Gold-site palladium (next to 4 Ag, 2 Au and 6 Zn) in Zn5Ag2Au5 (C2/m) (1 in 15) was studied in hybrid DFT (HSE06) (remark: doubtful), where its density of states within about 0.4 eV of the Fermi energy equals 0.252 states/eV per atom.